1. Al(001) contact on Ge(001) with interfacial Ge replaced by As, impurity sheet density 1.55×10¹⁴ cm⁻²: r2SCAN (remark: the reference site may not be converged; an idealized interface; this method failed its lab check) energy of segregation from the germanium interior to the interface -0.86 eV
2. Ni(111)/Li3PO4(010): r2SCAN+rVV10 equilibrium interfacial distance d_0 2.40 angstrom
3. tetragonal ZnSnP2(110) on a tetragonal CuInS2(110) substrate: r2SCAN+rVV10 with dielectric-dependent hybrid r2SCAN band edges (remark: not checked against measurements) valence band lineup (ZnSnP2 measured from CuInS2) 0.11 eV, conduction band lineup (ZnSnP2 measured from CuInS2) 0.73 eV
4. TiCu2Al/diamond(100) contact: r2SCAN interface energy per unit area 3.51 J m⁻²